Simulation summary

In3Ga2P2Sb3 (space group Cm), neutral Sb-on-In antisite (next to 4 Sb), 30-atom cell, from the pure elements by vdW-DF3-opt1 → formation energy 1.21 eV
VCuAl (space group I4mm), neutral H interstitial, 27-atom cell, from the pure elements by DFT (PBEsol) → formation energy -0.16 eV
Y2Pt2In3 (space group C2/m), neutral In-on-Pt antisite, 28-atom cell, from the pure elements by PET-MAD-S 1.6 (machine-learned potential) → formation energy 1.96 eV
triclinic ordered AgSn1.5Ge0.5Te3 (space group P-1, triclinic), neutral Ge_Te (next to 2 Ag, 1 Ge and 3 Sn), pure-element reservoirs, 36-atom supercell by r2SCAN meta-GGA → formation energy 1.43 eV
cubic Nb2F5 (space group Im-3m, cubic), neutral V_Nb, Nb-rich environment, 42 atoms per supercell by HSE06 hybrid DFT (remark: doubtful: it includes the strain energy of another functional's geometry) → formation energy 4.39 eV
hexagonal Ti4C2AsSe (space group P-6m2, hexagonal), neutral V_C, pure-element reservoirs, 32-atom supercell by r2SCAN meta-GGA → formation energy 2.92 eV
cubic CuGa4AlO8 (space group F-43m, cubic), neutral V_Ga, pure-element reservoirs, 28-atom supercell by r2SCAN meta-GGA (remark: doubtful: a missing or small moment may come from starting with too little spin, or none) → formation energy 4.34 eV
orthorhombic TaRu6Al5 (space group Cmmm, orthorhombic), neutral V_Ru (next to 6 Al, 6 Ru and 2 Ta), pure-element reservoirs, 36-atom supercell by r²SCAN+SOC (remark: doubtful: it includes the strain energy of another functional's geometry) → formation energy 2.15 eV
orthorhombic TiMo5PtAl (space group Pmm2, orthorhombic), neutral Ti_Al, pure-element reservoirs, 32-atom supercell by r²SCAN+SOC (remark: doubtful: it includes the strain energy of another functional's geometry) → formation energy 0.48 eV
Zr7As4 (space group P-1), neutral Zr vacancy (site 3 of 8), 44-atom cell, Zr-rich by r²SCAN+SOC (remark: doubtful: it includes the strain energy of another functional's geometry) → formation energy 2.41 eV
orthorhombic V13Mo3 (space group Amm2, orthorhombic), neutral v_Mo (next to 3 Mo and 11 V), Mo-rich environment, 32 atoms per supercell by MACE-MPA-0 (machine-learned potential) → formation energy 3.11 eV
orthorhombic HfCoAs (space group Pnma, orthorhombic), neutral V_Co, pure-element reservoirs, 24-atom supercell by r²SCAN+rVV10 → formation energy 0.62 eV
tetragonal Al3P2As (space group P-4m2, tetragonal), neutral V_Al (site 2 of 4), pure-element reservoirs, 48-atom supercell by r²SCAN+D3(BJ)-ATM (remark: doubtful: the cell, or its vacuum, may be too small for this result) → formation energy 4.76 eV
trigonal MgCrF6 (space group P312, trigonal), neutral V_F, pure-element reservoirs, 24-atom supercell by HSE06 hybrid DFT (remark: doubtful: it includes the strain energy of another functional's geometry) → formation energy 2.42 eV
Z phase (NbCrN), neutral B_i, pure-element reservoirs, 24-atom supercell by OFR2 (remark: doubtful: it includes the strain energy of another functional's geometry) → formation energy 1.65 eV
tetragonal NbW2Mo5 (space group I4/mmm, tetragonal), neutral Mo_Nb, pure-element reservoirs, 32-atom supercell by PET-OMAD-S (machine-learned potential) → formation energy 0.33 eV
tetragonal TmBi2O4Cl (space group P4/mmm, tetragonal), neutral V_Cl, pure-element reservoirs, 32-atom supercell by DFT (PBEsol) → formation energy 2.48 eV
monoclinic Ta3W2Mo (space group Pm, monoclinic), neutral V_Ta (next to 5 Ta and 3 W), pure-element reservoirs, 36-atom supercell by DFT (PBEsol) → formation energy 3.77 eV
hexagonal NbPdGe (space group P-62m, hexagonal), neutral H_i, pure-element reservoirs, 27-atom supercell by SevenNet-0 (machine-learned potential) → formation energy 0.00 eV
hexagonal Rh6In3B2Sn2 (space group P-62m, hexagonal), neutral In_Sn, pure-element reservoirs, 26-atom supercell by r²SCAN+SOC (remark: doubtful: it includes the strain energy of another functional's geometry) → formation energy 0.21 eV
rhombohedral KBa2O6I (space group R-3, rhombohedral), neutral K_Ba, pure-element reservoirs, 30-atom supercell by HSE06 hybrid DFT (remark: doubtful: it includes the strain energy of another functional's geometry) → formation energy 5.19 eV
Sr4GeTeI2 (space group P2/m), neutral I vacancy (site 1 of 2), 32-atom cell, from the pure elements by r2SCAN meta-GGA → formation energy 3.89 eV
Sc6GeSe2S3 (space group C2/m), neutral Se vacancy, 36-atom cell, from the pure elements by MACE-MPA-0 (machine-learned potential) → formation energy 3.60 eV
tetragonal Zr4FeCo (space group I422, tetragonal), neutral V_Zr, pure-element reservoirs, 24-atom supercell by HSE06 hybrid DFT (remark: doubtful: it includes the strain energy of another functional's geometry) → formation energy 3.03 eV
EuB6 (space group Pm-3m), neutral Eu vacancy, 28-atom cell, Eu-rich by SevenNet-0 (machine-learned potential) → formation energy 4.17 eV
monoclinic ordered Sn0.5Ge0.5 (space group P21, monoclinic), neutral V_Ge (site 1 of 3), Sn-rich environment, 24 atoms per supercell by DFT-LDA (remark: doubtful: it includes the strain energy of another functional's geometry) → formation energy 1.58 eV
tetragonal CaLaSe2 (space group I41/amd, tetragonal), neutral V_Ca, pure-element reservoirs, 32-atom supercell by HSE06 hybrid DFT (remark: doubtful: it includes the strain energy of another functional's geometry) → formation energy 1.68 eV
Ba3OS2 (space group P-3m1), neutral Ba vacancy (next to 3 O and 3 S), 24-atom cell, from the pure elements by AM05 → formation energy 6.88 eV
trigonal ScAl5N6 (space group P3m1, trigonal), neutral V_N (site 2 of 6), pure-element reservoirs, 48-atom supercell by r2SCAN meta-GGA → formation energy 4.41 eV
TiNb5Mo6 (space group Immm), neutral Nb vacancy (site 3 of 3), 24-atom cell, from the pure elements by r²SCAN+SOC (remark: doubtful: it includes the strain energy of another functional's geometry) → formation energy 4.57 eV
rhombohedral Sc8Si3Te4Se (space group R-3m, rhombohedral), neutral Te_Si, pure-element reservoirs, 32-atom supercell by HSE06 hybrid DFT (remark: doubtful: it includes the strain energy of another functional's geometry) → formation energy -0.76 eV
monoclinic WPt2Ni2 (space group C2/m, monoclinic), neutral H_i, pure-element reservoirs, 30-atom supercell by r²SCAN+rVV10 → formation energy 0.27 eV